{"formula": "otherwise H-covered Si(001)-2×1, strained by −1.5% in its plane", "case": "reaction Cl* + H* → HCl(g) (recombinative desorption; both atoms leave one Si atom) with both atoms from the first of two neighbouring top atoms that aren't dimerised (SiH-Cl and SiH-H), 2.29 nm² cell", "xc": "transition-state theory on RPBE//r2SCAN+rVV10", "remark": "r2SCAN+rVV10 missed its lab check on barriers", "log10 of the rate constant in s⁻¹ at 400 °C": -2.6, "log10 of the rate constant in s⁻¹ at 600 °C": 1.2, "log10 of the rate constant in s⁻¹ at 800 °C": 3.6, "log10 of the rate constant in s⁻¹ at 1000 °C": 5.3}
{"formula": "amorphous SiO2 with 4.1 OH/nm²", "case": "reaction O-H* + O-TaCl4* → (O)2TaCl3* + HCl (later ligand exchange; following O-H* + TaCl5 → O-TaCl4* + HCl; the grafted Ta is bonded to one O and one OH of the surface), surface supercell of 1.45 nm²", "xc": "transition-state theory on rev-vdW-DF2//r2SCAN+rVV10", "remark": "r2SCAN+rVV10 missed its lab check on barriers; a higher saddle may lie on the way; one patch of a glass that a learned potential made; the products lie above the transition state; the saddle may be that of another motion", "log10 of the rate constant in s⁻¹ at 100 °C": 7.7, "log10 of the rate constant in s⁻¹ at 200 °C": 8.8, "log10 of the rate constant in s⁻¹ at 300 °C": 9.5, "log10 of the rate constant in s⁻¹ at 400 °C": 10.0}